DFT results

compound  system  method  remark  vacuum-referenced highest occupied eigenvalue of the slab prior to the step [eV]  lowest unoccupied level of the slab relative to the vacuum level before reaction [eV]
Si(100)-(2×1):Cl with one Cl per dimer atom  etch step (*Si)2(*SiCl)SiCl + H2O(g) → (*Si)2SiCl(OH) + *SiHCl (H2O breaking the Si-Si dimer bond), 1.18 nm² supercell  r2SCAN+rVV10  its k-points omit Γ, so the gap may be too wide  -6.21  -4.70
amorphous SiO2 with a surface F coverage of 4.1 nm⁻²  etch step (*O)2SiF2 + H2O(g) → (*O)SiF2(OH) + *OH (H2O breaking the Si-O back bond), 1.45 nm² slab cell, reaction at the Si with starting bonds of 1.56 and 1.58 Å to F and 1.60 and 1.61 Å to O, of which the 1.61 Å one is cleaved  r2SCAN+rVV10  one edge is a state of the slab's back; one patch of a glass that a learned potential made; one site of one small amorphous model; the surface is metastable, as it has a lower form  -8.84  -2.35